DFT results

Within CHGNet 0.3.0 (machine-learned potential), ZrSi3O8 (Fmm2) (-1.5% biaxial strain in the (100) plane) is found to have a volume of 20.6 Å³ per atom.

Within PET-OMAD-S (machine-learned potential), RbKH4N2 (Pm, monoclinic) is found to have a volume of 13.9 Å³ per atom.

Within Tersoff (force field), GeSi7 (P-43m, cubic) (-1% uniaxial deformation along [111]) is found to have a volume of 20.2 Å³ per atom.

PbSi2C3 (P3m1, trigonal) (at a pressure of 1.5 GPa) was studied in PET-OMat-S (machine-learned potential), where its volume equals 12.9 Å³ per atom.

Within DFT-LDA, ScGeSbTe4 (Cmme, orthorhombic) (+0.8% isotropic strain within the (001) plane) is found to have a volume of 29.4 Å³ per atom.

Within DFT (PBEsol), Ba2Hf2N3F3 (P-4m2) is found to have a volume of 15.2 Å³ per atom.

Within DFT (PBE), KRbAu2 (Fm-3m, cubic) is found to have a volume of 34.8 Å³ per atom.

Within PET-OMat-S (machine-learned potential), Hf2ZrTaO8 (Amm2, orthorhombic) (-1.5% uniaxial deformation along [010]) is found to have a volume of 11.1 Å³ per atom.